Computed values

compound  space group  case  experiment  method  remark  result
HfSrP$_{2}$O$_{8}$  No. 164  -  -  r2SCAN+D3(BJ)  -  average electron effective mass 0.71 m0
intermetallic Na$_{3}$Pd  No. 139  -  -  MACE-MPA-0 (machine-learned potential)  without LO-TO splitting  highest optical phonon frequency at Γ 167 cm⁻¹
barium tin sulfide BaSn$_{2}$S$_{3}$  No. 139  -  -  PET-OMAD-S (machine-learned potential)  -  heat of formation -0.97 eV/atom
KLi2Bi  Pmmn  -  -  PBEsol  -  heat of formation -0.50 eV/atom
strontium calcium cadmium sulfide SrCa$_{4}$CdS$_{6}$  No. 12  on the lattice of SrCa4CdSe6  -  r2SCAN  -  softest optical mode frequency at q = 0 (negative if unstable) -27.17 cm⁻¹
BaLiBO$_{3}$  No. 12  -  -  PBEsol  -  Debye temperature (elastic) 298.6 K
AlB$_{4}$P$_{4}$Sb  No. 44  -  -  HSE06  doubtful  theoretical band-gap energy 0.43 eV
sodium bismuth selenide NaBiSe$_{2}$  No. 166  -  NaBiSe2 (NaCl type, disordered cations, Fm-3m): density 6.4 g/cm³ (powder, pycnometer)  PBEsol  -  D$_{calc}$ 6.136 g/cc; average nearest-neighbor distance ⟨d$_{NN}$⟩ 2.957 Å; lattice parameter a 4.167 Å; mean distance between the bismuth site and the 6 closest atoms 2.936 Å